First-principles data

compound & space group & case & method & remark & result & lab value \\
\hline
Mg2InAl3O8 & Cm & neutral O vacancy (site 7 of 8), 56-atom cell, from the pure elements & PBE+D3(BJ) & doubtful: it includes the strain energy of another functional's geometry & energy of formation 6.4 eV & - \\
In₃Te₄ & R-3m, rhombohedral & isolated sheet, number of layers: 2 & PBE+D3(BJ) & - & cleavage energy 0.5 J/m² & - \\
BiAsF₁₀ & P4/m, tetragonal & - & PBE+D3(BJ) & - & electron effective mass 1.28 m₀ & - \\
gamma-MoC & P-6m2 & (11-20) surface, 5.8 Å film & DFT (PBEsol) & - & work function Φ 4.3 eV & MoC (phase not stated): work function = 3.8 eV \\
HfTiO₄ (100) & I-4m2, tetragonal & 3.9 Å thick layer & SevenNet-l3i5 (machine-learned potential) & - & γ_surf 0.6 J/m² & - \\
ZrSSe & Imma & (110) surface, 10.7 Å film & PET-OMat-S (machine-learned potential) & - & γ_surf 0.4 J/m² & - \\
Sc2CN & P4/mmm & (110) surface, 6.9 Å film & r2SCAN meta-GGA & - & N(E) within ~0.2 eV of EF 0.501 states/eV per atom & - \\
orthorhombic tridymite (SiO₂) & C222₁, orthorhombic & - & PBE+D3 & doubtful: it includes the strain energy of another functional's geometry & formation energy from the elements -2.6 eV/atom & SiO2 (alpha quartz, P3121): formation enthalpy = -910.94 kJ/mol \\
Mn₃Ir (10-10) & P6₃/mmc, hexagonal & 13.4 Å thick layer & r²SCAN+rVV10 & doubtful & N(E) within ~0.2 eV of EF 0.906 states/eV per atom & - \\
perovskite CaTiO₃ (001) & Pnma, orthorhombic & 8.0 Å thick layer & r2SCAN meta-GGA & - & computed direct gap Eg,dir 2.710 eV & bulk CaTiO3 (orthorhombic perovskite, Pnma): smallest direct gap = 3.5 eV (Gamma-Gamma, approximate) \\
HfSSe & P-6m2, hexagonal & As at the Se position, 1 in every 8 substituted & PW91 & doubtful: it includes the strain energy of another functional's geometry & substitutional energy 1.8 eV & - \\
MnZnS₂ & P4/mmm, tetragonal & Fe at the Mn position, 1 in every 8 substituted & DFT-LDA & - & substitutional energy 0.5 eV & - \\
NbMoCN & P3m1, trigonal & - & DFT (PBE) & - & N(E) within ~0.4 eV of EF 0.370 states/eV per atom; Hill shear modulus 184.6 GPa; VRH-averaged elastic modulus E 465.4 GPa; C11 572.7 GPa; C12 210.6 GPa; C13 184.1 GPa & - \\
WMoS₂Te₂ & P3m1, trigonal & neutral Mo-site vacancy, calculated in a cell of 24 atoms & PBE+D3(BJ) & - & avg. 1NN radial relaxation around the defect (+ outward, − inward) -0.065 angstrom; largest displacement of a host atom 0.151 angstrom & - \\
Sn₂SiGe₃ & Cm, monoclinic & - & PET-OMat-S (machine-learned potential) & - & formation energy from the elements 0.1 eV/atom & - \\
TiMoC₂ (10-10) & R-3m, rhombohedral & 3.5 Å thick layer & DFT (PBE) & - & γ_surf 2.6 J/m² & - \\